Calculated properties

vacant O site in amorphous InGaZnO4 (270 K/ps quench), mean over sites; DD-PBE0 (remark: a learned potential made the glass; may be too deep; leaves out levels buried in the valence band, so may be too shallow; some of its traps are shallow in r2SCAN, and may ionise in a larger cell); filled Kohn-Sham defect level relative to the conduction band minimum (charge 0) -2.25 eV
amorphous SiO2 surface bearing 4.1 OH groups per nm², reaction O-H* + Hf(MeCp)2Me(OMe) → O-Hf(MeCp)2Me* + MeOH (Hf(MeCp)2Me(OMe) = methoxo(methyl)bis(methylcyclopentadienyl)hafnium) at a full inhibitor layer of (dimethylamino)trimethylsilane (bound by SiMe3(NMe2) + H* → SiC3H9* + C2H7N; 2.8 per nm²), less one molecule per cell,, 1.45 nm² cell; r2SCAN+rVV10 (remark: an unconfirmed saddle; one patch of a glass that a learned potential made; the slab has a lower form); Bader charge of the reacting H atom at the transition state 0.66 e; Bader charge of the reacting Hf atom at the transition state 2.27 e